{"compound": "FeGe2", "space_group": "I4/mcm, no. 140", "system": "+2.4% biaxial strain in the (110) plane, other dimensions held", "method": "PBEsol", "lowest optical phonon at the zone centre (negative if imaginary) [cm⁻¹]": 124.0}
{"compound": "SbAl3As4", "space_group": "P3m1, no. 156", "method": "GFN1-xTB (tight binding)", "lowest optical phonon at the zone centre (negative if imaginary) [cm⁻¹]": -40.05}